DFT results

[r2SCAN] diffusion of the Ni vacancy along the Σ7 (321)[-111] symmetric tilt grain boundary in CsCl-type NiAl (remark: not checked against measurements): segregation energy of the defect from the NiAl lattice interior (negative = trapped at the boundary) = -0.09 eV